First-principles data

| crystal | system | method | remark | result |
|---|---|---|---|---|
| amorphous In-Zn mixed oxide with a molar In-to-Zn ratio of 1:3 | Zn atom (neighbours O at 2.03, 2.04, 2.18 and 2.44 Å; H at 1.63 Å; nearest metal Zn at 3.00 Å; 1.63 Å from the defect) at two interstitial H from a split H2 (charge 0; as one H on metal and a hydroxyl; the metals nearest to either H are Zn at 1.6 Å, Zn at 2.3 Å, Zn at 2.4 Å, Zn at 2.4 Å and Zn at 2.6 Å) | r2SCAN ΔSCF | not checked against measurements; a learned potential made the glass | zinc 2p core-level binding energy minus its mean value in the film without defects 0.19 eV |
| amorphous Ga-Zn oxide (Ga:Zn = 1:5) | Zn atom (neighbours O at 1.91, 2.01 and 2.13 Å; H at 1.63 Å; nearest metal Zn at 2.69 Å; 1.63 Å from the defect) at an O vacancy holding one H (charge -1; as H on metal; the missing O was bonded to 1 Ga and 2 Zn; nearest metals Ga at 1.5 Å, Zn at 1.5 Å, Zn at 1.9 Å, Zn at 3.1 Å and Zn at 3.2 Å) | LAK ΔSCF on r2SCAN geometries | not checked against measurements; a learned potential made the glass; it may ionize in a larger cell; metals trap two of the electrons, and in HSE06 such forms are almost never as stable as charge +1; without the cell's charged background, about 0.2 eV higher per unit of positive charge | zinc 2p core-level binding energy minus its mean value in the film without defects -0.43 eV |
| amorphous In-Zn mixed oxide with a molar In-to-Zn ratio of 1:5 | metal with a share of the trapped electrons at an O vacancy holding one H (charge -1; with two electrons trapped on metals) | HSE06 ΔSCF on r2SCAN geometries | not checked against measurements; a learned potential made the glass; without the cell's charged background, about 0.2 eV higher per unit of positive charge; most sites may ionize in a larger cell; some sites include a lasting rearrangement of the glass; most sites are probably less stable than at charge +1 | Zn 2p core-level shift (CLS) averaged over the 4 sites with 2 O as bonded neighbours and referenced to the mean Zn binding energy in the defect-free film 0.31 eV; Zn 2p core-level shift (CLS) from the mean Zn 2p binding energy of the defect-free film, averaged over the 4 sites with 2 O and 1 H nearest neighbours 0.52 eV; Zn 2p core-level shift (CLS) averaged over the 13 sites with 3 O as bonded neighbours and referenced to the mean Zn binding energy in the defect-free film -0.06 eV |